Simulation summary

| Crystal | Symmetry | System | Theory | Remark | Result |
|---|---|---|---|---|---|
| intermetallic SrY4In5 | P4/mmm, No. 123 | (1 1 0) facet, 5.3 Å thick layer | r²SCAN | - | mean nearest-neighbor separation 3.236 Å; z_max − z_min of the slab's atomic positions 3.237 Å; shortest interatomic distance 3.162 Å |
| actinium platinum iodide AcPtI | - | nanosheet | HSE06 | - | valence band maximum below the vacuum level 5.05 eV |
| Ba4SSe3 | R-3m | (11-20) surface, 4.6 Å film | r2SCAN+D4 | - | E_vac − E_CBM 1.34 eV |
| monoclinic zinc tungsten oxide | - | zirconium at the tungsten position (ZrW), 1 of 8 replaced | PBEsol | - | net μ_spin per cell 2 μB; max. atomic spin moment ms 0.228 μB |
| intermetallic BaMgGa | P4/nmm, No. 129 | tin at the gallium position (SnGa), 1 of 8 replaced | r²SCAN | - | ΔE_sub -0.86 eV |
| intermetallic Pd2AuAg2In2 | C2/m, No. 12 | - | MACE-MPA-0 (machine-learned potential) | - | volume 18.4 Å^3/atom |
| calcium metagermanate | R-3, No. 148 | neutral germanium vacancy defect (VGe), cell size N_atoms = 40 | r²SCAN | doubtful: two programs disagree under PBEsol | net μ_spin per cell 4 μB |
| intermetallic Sc5Ru4In | P4/mmm, No. 123 | (1 1 0) facet, 6.8 Å thick layer | LDA | - | work function φ 3.97 eV |